Compound, System, Functional, Remark, Desorption energy of the etching product [eV]
clean (1̄11)-oriented slab of monoclinic ZrO₂, "reaction Zr(OCH3)4* + 4 H* (on O) → Zr vacancy holding 4 H + Zr(OCH3)4(g) at a top Zr atom (originally bonded to 6 O), simulation cell with a 1.33 nm² cross-section parallel to the surface", r²SCAN+rVV10, not checked against measurements; a state may be metastable, 4.71
ScF3(100) at its sixfold site, "reaction Sc(HCOO)3* → Sc vacancy + Sc(HCOO)3(g) at a top Sc atom (originally bonded to 6 F), 1.62 nm² cell", rev-vdW-DF2//r²SCAN+rVV10, not checked against measurements; a state may be metastable; includes a rearrangement of the surface; the vacancy's form may be peculiar to r2SCAN+rVV10, 4.59
MnCl₂(101̄4) slab, "reaction Mn(acnac)* + Cl* → Mn vacancy + MnCl(acnac)(g) (acnac = 4-iminopent-2-en-2-olate) at a top Mn atom (originally bonded to 5 Cl), simulation cell with a 1.58 nm² cross-section parallel to the surface", ωB97M-V//r²SCAN+rVV10, not checked against measurements, 2.76
NiF2(110), "reaction NiBr* + F* → Ni vacancy + NiFBr(g) at a top Ni atom (originally bonded to 5 F), 1.20 nm² cell", ωB97M-V//r²SCAN+rVV10, not checked against measurements; a state may be metastable, 4.92
six-coordinate site of α-AlF₃(011̄2), "reaction Al(hfac)* + 2 F* → Al vacancy + AlF2(hfac)(g) at a top Al atom (originally bonded to 6 F), simulation cell with a 1.92 nm² cross-section parallel to the surface", RPBE//r²SCAN+rVV10, not checked against measurements, 2.29
CoCl2(10-14) with one added CoCl2 unit, "reaction Co(Me2amd)* + Cl* → CoCl(Me2amd)(g) (Me2amd = N,N'-dimethylacetamidinate) at the added Co atom (originally bonded to 4 Cl), 1.49 nm² cell", rev-vdW-DF2//r²SCAN+rVV10, not checked against measurements; another spin state is close in energy, 1.92
GaF₃ (amorphous), "reaction Ga(PMe3)* + 3 F* → Ga vacancy + GaF3(PMe3)(g) at a top Ga atom (originally bonded to 5 F), simulation cell with a 1.39 nm² cross-section parallel to the surface", ωB97M-V//r²SCAN+rVV10, not checked against measurements; a state may be metastable; one site of one small amorphous model, 3.08
HfF4(100) with one added HfF4 unit, "reaction Hf(NMe2)2* + 2 F* → HfF2(NMe2)2(g) at the added Hf atom (originally bonded to 6 F), 1.52 nm² cell", RPBE//r²SCAN+rVV10, not checked against measurements, -0.34
HfOF₂ (amorphous), "reaction HfI* + 3 F* → Hf vacancy + HfF3I(g) at a top Hf atom (originally bonded to 6 F), simulation cell with a 1.39 nm² cross-section parallel to the surface", ωB97M-V//r²SCAN+rVV10, not checked against measurements; one site of one small amorphous model, 2.95
"fluorinated bixbyite Y2O3(111), with 3.1 F per nm²", "reaction Y(NMe2)2* + F* → Y vacancy + YF(NMe2)2(g) at a top Y atom (originally bonded to 3 O and 3 F), 1.94 nm² cell", HSE06-D3(BJ)//r²SCAN+rVV10, not checked against measurements; a state may be metastable, 7.43
CaF2(111), "reaction CaH* + F* → Ca vacancy + CaHF(g) at a top Ca atom (originally bonded to 7 F), 1.52 nm² cell", HSE06-D3(BJ)//r²SCAN+rVV10, not checked against measurements, 6.23
YF3(010), "reaction Y(Me2amd)3* → Y vacancy + Y(Me2amd)3(g) (Me2amd = N,N'-dimethylacetamidinate) at a top Y atom (originally bonded to 8 F), 1.66 nm² cell", r²SCAN+rVV10, not checked against measurements; a state may be metastable, 3.61
ZnF₂(101) slab, "reaction ZnCl* + F* → Zn vacancy + ZnFCl(g) at a top Zn atom (originally bonded to 5 F), simulation cell with a 1.32 nm² cross-section parallel to the surface", rev-vdW-DF2//r²SCAN+rVV10, not checked against measurements, 2.77
"Al₂O₃(0001) (α phase, bare surface)", "reaction AlCl3(py)* + 3 H* (on O) → Al vacancy holding 3 H + AlCl3(py)(g) (py = pyridine) at a top Al atom (originally bonded to 3 O), simulation cell with a 1.37 nm² cross-section parallel to the surface", rev-vdW-DF2//r²SCAN+rVV10, not checked against measurements; a state may be metastable, 2.44
LaCl₃(101̄0) slab, "reaction La(HCOO)3* → La vacancy + La(HCOO)3(g) at a top La atom (originally bonded to 8 Cl), simulation cell with a 1.96 nm² cross-section parallel to the surface", r²SCAN+rVV10, not checked against measurements, 5.03
"fluorinated rutile SnO2(110), with 9.3 F per nm²", "reaction Sn(SCH3)* + 3 F* → Sn vacancy + SnF3(SCH3)(g) at a top Sn atom (originally bonded to 5 O and 1 F), 1.29 nm² cell", r²SCAN+rVV10, not checked against measurements; a structure isn't fully relaxed; its electronic state is in doubt; sensitive to the slab's thickness, 5.69
chlorinated (1̄11)-oriented slab of monoclinic HfO₂ with 9.2 × 10¹⁴ chlorine atoms per cm², "reaction Hf(CF3COO)* + 3 Cl* → Hf vacancy + HfCl3(CF3COO)(g) at a top Hf atom (originally bonded to 4 O and 3 Cl), simulation cell with a 1.31 nm² cross-section parallel to the surface", RPBE//r²SCAN+rVV10, not checked against measurements; includes the strain of a crowded layer; may include a rearrangement of the surface, -0.16
MgCl₂(101̄4) slab, "reaction Mg(PF3)* + 2 Cl* → Mg vacancy + MgCl2(PF3)(g) at a top Mg atom (originally bonded to 5 Cl), simulation cell with a 1.56 nm² cross-section parallel to the surface", r²SCAN+rVV10, not checked against measurements, 3.44
InF₃(011̄2) slab, "reaction In(CF3COO)3* → In vacancy + In(CF3COO)3(g) at a top In atom (originally bonded to 6 F), simulation cell with a 1.17 nm² cross-section parallel to the surface", RPBE//r²SCAN+rVV10, not checked against measurements; a state may be metastable, 0.51